## gaseous SiHCl2Br⁺, doublet, cation of: bromodichlorosilane
ωB97X-D3(BJ) results
Br-Si-H angle: 110 degrees
Cl-Si-Cl angle: 115 degrees
smallest Cl-Si-H angle: 114 degrees
largest Cl-Si-H angle: 118 degrees

## gaseous SiHFClBr⁻, doublet, anion of: bromochlorofluorosilane
ωB97X-D3(BJ) results
Br-Si-H angle: 95 degrees
Cl-Si-F angle: 96 degrees
Cl-Si-H angle: 96 degrees
F-Si-H angle: 106 degrees